Calculated properties

According to r2SCAN, (V_O + H) near the interface of amorphous SiO2 with overlying orthorhombic Hf0.5Zr0.5O2(100) (5.9 Å beyond interface 1, inside orthorhombic Hf0.5Zr0.5O2) (remark: one site in one model; not checked against measurements) has a binding energy (positive if bound) relative to interstitial H 6.2 Å into the orthorhombic Hf0.5Zr0.5O2 (Fermi level at mid-gap of orthorhombic Hf0.5Zr0.5O2) of 1.11 eV and a binding energy (positive if bound) relative to interstitial H 6.2 Å into the orthorhombic Hf0.5Zr0.5O2 (Fermi level at the CBM of orthorhombic Hf0.5Zr0.5O2) of 0.46 eV.